Task: estimate the LDA (VWN) result for a (001) film of CsLiPbSe2 (about 10 Å thick (on the ordered crystal's own axes), with Rb for the outermost Cs).
Answer: theoretical band-gap energy 1.4 eV